Computed values

K3Na3(NO2)Br5 (Cm) was studied in HSE06, where its computed minimum direct band gap equals 4.69 eV. Within HSE06, F8Hg3O2Ta2 (P-1) is found to have a computed minimum direct band gap of 2.24 eV. Within HSE06, PtRb2Se2 (Immm) is found to have a computed minimum direct band gap of 2.68 eV. Nd4O9Se5Ti4 (Amm2) was studied in r²SCAN (remark: 4f levels left out), where its computed minimum direct band gap equals 0.67 eV. LiN2NaO6 (P21/c) was studied in r²SCAN, where its computed minimum direct band gap equals 3.71 eV. delta-AlH3O3 was studied in HSE06, where its computed minimum direct band gap equals 7.93 eV. Rb2HgF4 (Fd-3m) was studied in r²SCAN, where its computed minimum direct band gap equals 3.58 eV. AlIn3SSe5 (Pm) was studied in r2SCAN+rVV10, where its computed minimum direct band gap equals 1.01 eV. HgBF4 (C2/m) was studied in HSE06, where its computed minimum direct band gap equals 4.79 eV, its crystal density equals 5.10 g/cc and its decomposition energy (negative if stable) equals -41 meV atom⁻¹. Within r2SCAN+rVV10, CaCl2I (P2/m) is found to have a computed minimum direct band gap of 0.76 eV. In experiments on CaO3Si (P-1), the density is 2.9 g/cm³ (wollastonite (β)). wollastonite (CaO3Si) (P-1) was studied in HSE06, where its computed minimum direct band gap equals 6.81 eV and its crystal density equals 2.89 g/cc. AsBiO4 (Cmcm) was studied in HSE06, where its computed minimum direct band gap equals 4.92 eV.